Simulation summary

Crystal; Space group; Case; Functional; Result
Rh6AlHf2Sc3; Immm, #71; under biaxial strain of -3.6% in the (010) plane, other dimensions fixed; r2SCAN; "mean NN distance 2.659 Å; minimum distance from Al to its nearest neighbors 2.667 Å; distance from Al to its farthest first-shell neighbor 2.694 Å"
Mg3Zn3S4Se2; P3m1; on the lattice of Cd3Zn3S4Se2; r2SCAN; "mean NN distance 2.446 Å; mean bond length between the Mg site and its 4 nearest neighbours 2.499 Å"
In3AlMg2Y6; I4mm, #107; in the Y6Zn2AlIn3 lattice; r2SCAN; "mean NN distance 3.160 Å; mean bond length between the Mg site and its 8 nearest neighbours 3.178 Å"
InSc4N2S; P-6m2, #187; in the Sc4InC2S lattice; r2SCAN; "mean NN distance 2.467 Å; mean bond length between the N site and its 6 nearest neighbours 2.302 Å"
Be2Cd2MgTe5; I-4m2, #119; +2.25% shear, axes [001] and [110]; r2SCAN; "mean NN distance 2.642 Å; minimum distance from Mg to its nearest neighbors 2.754 Å; distance from Mg to its farthest first-shell neighbor 2.765 Å"
NbTaBaO6; Cm, #8; under uniaxial strain of +1.5% in the [001] direction, other dimensions fixed; r2SCAN; "mean NN distance 1.964 Å; minimum distance from Ba to its nearest neighbors 2.656 Å; distance from Ba to its farthest first-shell neighbor 2.741 Å"
Zn2CuCd; P4/mmm, #123; in the AgCuZn2 lattice; r2SCAN; "mean NN distance 2.563 Å; mean bond length between the Cd site and its 14 nearest neighbours 2.893 Å"
Ba4SeS2Te; Pmmm, #47; under uniaxial strain of +1.5% in the [001] direction, other dimensions fixed; r2SCAN; "mean NN distance 3.305 Å; minimum distance from S to its nearest neighbors 3.321 Å; distance from S to its farthest first-shell neighbor 3.381 Å"
InCuAuHf; F-43m, #216; in the HfPdCuIn lattice; r2SCAN; "mean NN distance 2.796 Å; mean bond length between the Au site and its 8 nearest neighbours 2.796 Å"
ZrCoZn; Cmcm; +1.6% uniaxial strain along [001], other dimensions held; r2SCAN; "mean NN distance 2.576 Å; minimum distance from Zr to its nearest neighbors 2.659 Å; distance from Zr to its farthest first-shell neighbor 3.356 Å"
Nb4C3N; P4/mmm, #123; in the Hf4C3N lattice; r2SCAN; "mean NN distance 2.289 Å; mean bond length between the Nb site and its 6 nearest neighbours 2.307 Å"
AuCu2La; P4/mmm, #123; in the LaPd2Au lattice; r2SCAN; "mean NN distance 2.997 Å; mean bond length between the Cu site and its 12 nearest neighbours 3.024 Å"